{"formula": "non-crystalline SiO2 with 4.1 surface OH groups per square nanometer", "case": "reaction [C6H4N3]* + Mo(CO)6 → [C6H4N3]Mo(CO)5* + CO at a full inhibitor layer of benzotriazole (bound by benzotriazole + OH* → C6H4N3* + H2O; 2.1 per nm²), 1.45 nm² supercell, gas pressure 10 Pa", "xc": "transition-state theory on ωB97M-V//r2SCAN+rVV10", "remark": "not checked against measurements; an unconfirmed saddle; one patch of a glass that a learned potential made; the slab has a lower form; with estimated vibrations", "log10 of the rate constant from the adsorbed state in s⁻¹ at 250 °C": -2.5}